[HSE06] O₄SiZr (space group I4₁/amd, tetragonal), Ge interstitial migration, path: the lowest for long-range travel along one line, charge +4 (remark: depends on the cell's size; a rival form or path lies close; not checked against measurements): pressure derivative of the migration barrier, dE_m/dP = -2.9 Å^3, slope of migration energy vs. tensile biaxial strain in the (001) plane = 1 meV/%, minimum strain derivative of the migration barrier over orientations, uniaxial stress along [100] (tensile strain positive) = -79 meV/%, upper limit over orientations of the slope of hopping barrier versus tensile strain, uniaxial loading along [100] = 80 meV/%
[r²SCAN] zinc-blende GaAs (space group F-43m), Fe migration by the vacancy mechanism, path: the lowest for long-range travel, on Ga's site, paired with a vacancy of Ga, charge -3 (remark: this method missed its lab check): pressure derivative of the migration barrier, dE_m/dP = -0.4 Å^3, strain derivative of the migration barrier for biaxial strain in the (001) plane (tensile positive), minimum over orientations = -27 meV/%, highest slope of migration energy vs. tensile biaxial strain in the (001) plane among hop orientations = 54 meV/%, minimum strain derivative of the migration barrier over orientations, uniaxial stress along [110] (tensile strain positive) = -40 meV/%, upper limit over orientations of the slope of hopping barrier versus tensile strain, uniaxial loading along [110] = 35 meV/%